Formula & Symmetry & Case & Method & Remark & Result \\
\hline
LaLu$_5$N$_6$ & C2/m & - & DFT-r2SCAN & - & average volume per atom 14.2 Å³ per atom \\
In$_3$Se$_2$S$_2$ & C2/m & (110) surface plane, 3.7 Å thick & BEEF-vdW & - & electronic density of states near the Fermi level (within about 0.2 eV) 0.673 states/eV per atom \\
ZrTiN & C2/m & (001) surface plane, 14.8 Å thick & DFT-r2SCAN & - & E$_{vac}$ − E$_F$ 3.75 eV \\
Ti4AlN3 & P63/mmc & - & vdW-DF-C09 & - & calculated energy separation between the highest filled and lowest empty states 0.000 eV \\
cristobalite-type germanium dioxide & P4$_1$2$_1$2 & In replacing Ge, 1/8 substitution & r²SCAN+D3(BJ) & - & substitution energy E$_{sub}$ 3.42 eV \\
Ge$_2$PtSe$_2$Te$_2$ & C2/m & - & r²SCAN+rVV10 & - & calculated band-gap energy 0.23 eV \\
Ga$_2$NAs & R3m & (11$\bar{2}$0) surface plane, 7.2 Å thick & DFT (LDA) & doubtful: it includes the strain energy of another functional's geometry & specific surface energy 0.44 J m⁻² \\
Pd$_4$Au$_5$ & Immm & - & DFT-PBEsol & - & incompressibility 189 GPa \\
Ba$_2$ZnO$_3$ & C2/c & B replacing Zn, 1/4 substitution & BEEF-vdW & - & total magnetization of the cell 0.938 μ_B; maximum local spin moment 0.051 μ_B \\
Zr$_2$CrIr$_2$CuAl$_2$ & P$\bar{4}$m2 & neutral Cu-on-Ir antisite (site 1 of 2), 32-atom host supercell & DFT-r2SCAN & - & mean radial shift ⟨Δr⟩ of the defect's first neighbours (negative if inward) -0.006 Å; largest displacement magnitude among host-lattice atoms 0.082 Å \\
LiLuTe$_2$ & R$\bar{3}$m & (11$\bar{2}$0) surface plane, 18.9 Å thick & DFT-HSE06 & - & average nearest-neighbor distance 2.919 Å; film thickness measured between the outermost atomic centers 17.50 Å; minimum distance between any two atoms 2.789 Å \\
Hf$_3$Ru$_2$Ni & P4/mmm & - & DFT-r2SCAN & - & lattice parameter a 3.211 Å; c-axis lattice parameter 9.613 Å; mass per unit volume 13.34 g/cm^3; average nearest-neighbor distance 2.772 Å; minimum distance between any two atoms 2.753 Å \\
Ru$_2$SbAsS$_2$ & P2$_1$ & - & DFT-r2SCAN & - & average volume per atom 17.5 Å³ per atom \\
TaIrSi & P2$_1$/m & Ga replacing Si (next to 5 Ir and 4 Ta), 1/12 substitution & DFT-r2SCAN & - & substitution energy E$_{sub}$ 1.14 eV \\
Pd$_7$Au & Fm$\bar{3}$m & Co replacing Pd (next to 2 Au and 10 Pd), 1/28 substitution & DFT-r2SCAN & doubtful & substitution energy E$_{sub}$ -0.39 eV \\
barium bismuthate & R3 & Sb replacing Bi (site 2 of 2), 1/8 substitution & DFT (LDA) & - & calculated widest band gap in the vicinity of the Fermi level 1.686 eV; calculated energy separation between the highest filled and lowest empty states 1.686 eV \\
Y2Ir3Ga & P63/mmc & - & r²SCAN+SOC & - & electronic density of states near the Fermi level (within about 0.4 eV) 0.637 states/eV per atom \\
Ta$_8$Cr$_{15}$Mo & R$\bar{3}$m & - & DFT-PBEsol & - & electronic density of states near the Fermi level (within about 0.4 eV) 1.056 states/eV per atom \\
Li$_4$SrBi$_2$ & R$\bar{3}$m & (11$\bar{2}$0) surface plane, 7.2 Å thick & HSE12+SOC & - & EA 3.31 eV \\
Mo3Rh5 & Amm2 & Ta substituting for Mo (site 3 of 3), 1 in 12 & DFT-r2SCAN & - & substitution energy E$_{sub}$ -0.87 eV \\
Ca$_3$Ni$_8$In & R3m & - & optB88-vdW & doubtful: it includes the strain energy of another functional's geometry & formation energy per atom -0.27 eV atom⁻¹ \\
ZrNiCuAl & P-6m2 & Hf substituting for Zr (8-fold site), 1 in 8 & DFT-PBEsol & - & electronic density of states near the Fermi level (within about 0.4 eV) 0.567 states/eV per atom \\
Ti$_5$Ga$_3$ & I4/mcm & (101) surface plane, 6.6 Å thick & DFT-r2SCAN & - & E$_{vac}$ − E$_F$ 3.90 eV \\
ScPtGa & Pnma & Zr replacing Sc, 1/8 substitution & WC & doubtful: it includes the strain energy of another functional's geometry & substitution energy E$_{sub}$ 0.43 eV \\